First-principles data

Within vdW-DF-cx, the (11-20) face of RhCo (P-6m2, No. 187) (3.9-Å-thick slab) is found to have a vacuum work function of 4.22 eV.
Within r2SCAN+rVV10, the (110) surface of LiRh2As (Fm-3m) (4.1 Å film) is found to have a vacuum work function of 4.21 eV.
Within LDA, a film, in (001) orientation, of ScN (roughly 9 angstroms thick) is found to have a vacuum work function of 3.67 eV.
A two-dimensional (2D) nanosheet of IrAsI (P3m1, No. 156) (3-layer) was studied in PBE+D3(BJ) (remark: doubtful), where its vacuum work function equals 4.35 eV.
Within PBE, the (001) face of B27 TiSi (9.9-Å-thick slab) is found to have a vacuum work function of 3.82 eV.
The (001) face of Fe4Co (C2/c, No. 15) (4.4-Å-thick slab) was studied in revPBE (remark: doubtful), where its vacuum work function equals 4.07 eV.
The (110) face of MgZnSe2 (P4/mmm, No. 123) (13.6-Å-thick slab) was studied in PBEsol (remark: doubtful: the k-mesh, or the interpolation on it, may be too coarse), where its vacuum work function equals 5.12 eV.
The (001) face of rocksalt TiN (Fm-3m, No. 225) (8.5-Å-thick slab) was studied in PBE, where its vacuum work function equals 2.81 eV. Experimentally, TiN (Fm-3m) has a work function of 3.75 eV.
A two-dimensional (2D) nanosheet of Ni2Ga2S4BrCl3 was studied in LDA (remark: doubtful), where its vacuum work function equals 5.94 eV.
Within r2SCAN+rVV10, the (001) face of rocksalt YS (13.8-Å-thick slab) is found to have a vacuum work function of 2.38 eV.
The (001) face of OsSbS (P21/c, No. 14) (11.6-Å-thick slab) was studied in HSE06, where its vacuum work function equals 4.85 eV.
Within PBEsol, the (11-20) face of PdAg3 (P-6m2, No. 187) (7.1-Å-thick slab) is found to have a vacuum work function of 4.40 eV.
Within LDA, a film, in (111) orientation, of LiAu3 (roughly 9 angstroms thick) is found to have a vacuum work function of 4.91 eV.
Within PBEsol, the (100) surface of CuNiAl (I4mm) (4.4 Å film) is found to have a vacuum work function of 4.49 eV.
Within vdW-DF-cx, the (11-20) face of CoCu (P-6m2, No. 187) (6.2-Å-thick slab) is found to have a vacuum work function of 4.41 eV.
Within vdW-DF-C09, the (010) face of TiNb2N3 (Cmcm, No. 63) (15.3-Å-thick slab) is found to have a vacuum work function of 3.27 eV.